compound, space group, case, method, result
CaBi2HfO6, R3, -, r²SCAN, max. polar LO freq. 660 cm^-1
Ag2AlBS4, I-4, holes, r²SCAN + SOC, "S (300 K, doping 1e+18 cm⁻³) 623 μV/K; S (300 K, doping 1e+19 cm⁻³) 426 μV/K; S (300 K, doping 1e+20 cm⁻³) 239 μV/K; S (300 K, doping 1e+21 cm⁻³) 105 μV/K"